{"formula": "an extra O atom in amorphous Ti47N33O20", "case": "in one cell, at the most stable site, with nearby atoms Ti 1.97, Ti 1.98, Ti 2.08, Ti 2.19 Å away", "xc": "r²SCAN", "remark": "a most stable site has a host atom moved to another place, and a lower one may have been missed; a learned potential made the glass", "vibrational frequency of O in the fixed host (lowest of three modes) [cm⁻¹]": 334, "vibrational frequency of O in the fixed host (middle of three modes) [cm⁻¹]": 449, "vibrational frequency of O in the fixed host (highest of three modes) [cm⁻¹]": 519}